Simulation summary

r²SCAN+rVV10 gives magnesium zinc sulfide (MgZn4S5) in I-4 a crystallographic density D_x of 3.71 g/cm³, a formation energy ΔE_cp relative to the most competing phases of 20 meV per atom and a cohesive energy of the solid of 3.49 eV/atom. vdW-DF3-opt2 gives Sn2SbAs2 in R-3m a crystallographic density D_x of 6.61 g/cm³, a formation energy ΔE_cp relative to the most competing phases of 72 meV per atom and a N(E_F) of 0.48 per eV per atom. HSE gives BiSbTeSe2 in R3m a computed electronic band gap of 1.12 eV. Experiment gives BiSbTeSe2 (phase not stated) a band gap of 0.3 eV (single crystal, approximate, bulk gap of topological insulator). r²SCAN+rVV10 gives LaY3Rh3PtSbTe3 in P63mc a bulk modulus B of 106 GPa.